* Mn₃TiP₆Te₂O₂₄ (R3, #146): r²SCAN+U calculated energy band gap 1.90 eV
* Pt₂AgAu intermetallic (R3m, #160): HSE06 calculated energy band gap 0.00 eV
* CaMgTi₂O₆ (calcium magnesium titanium oxide) (R3, #146): HSE06 calculated energy band gap 5.26 eV
* CaAlNpO₆ (calcium aluminum neptunium oxide) (P-31c, #163): HSE06 calculated energy band gap 2.86 eV
* BaSrHgSn intermetallic (F-43m, #216): HSE06 calculated energy band gap 0.39 eV
* Na2CdHfO4 (P2/m): HSE06 calculated energy band gap 3.85 eV
* Ra₅SrO₆ (radium strontium oxide) (C2/m, #12): HSE06 calculated energy band gap 3.25 eV
* Zr4Rh2N (Fd-3m): r²SCAN calculated energy band gap 0.00 eV
* strontium copper tetrasilicate (P4/ncc, #130): r²SCAN+U calculated energy band gap 2.98 eV
* Rb2Pu2ZrSe6 (C2/m): HSE06 calculated energy band gap 1.43 eV
* (H₃O)CdCl₃ (Pnma, #62): HSE06 calculated energy band gap 4.98 eV
* nickel diselenide (C2/m, #12): HSE06 calculated energy band gap 0.00 eV
* CsOH (Pnma): HSE06 calculated energy band gap 5.43 eV
* BeIn₂Br₄ (beryllium indium bromide) (P2₁/m, #11): HSE06 calculated energy band gap 3.21 eV
* ZrPS (Immm): r²SCAN calculated energy band gap 0.00 eV
* MgMn2Br6 (C2/m): HSE06 calculated energy band gap 4.31 eV